Calculated properties

- diamond cubic Sn, under uniaxial strain of +3% in the [111] direction: GGA-PBE N(E) within ~0.2 eV of E$_F$ 0.076 states/eV per atom